Q: What does r²SCAN shifted to the HSE06 gap give for YZn3As3 (Pnma)?
A: The static refractive index n(0) is 3.88, the ion-clamped dielectric constant is 15.0, the real refractive index (589 nm) is 4.77, the long-wavelength birefringence is 0.216, the Δn at 589 nm is 0.920 and the photon energy hν at the 1 per micron onset of direct absorption is 1.09 eV.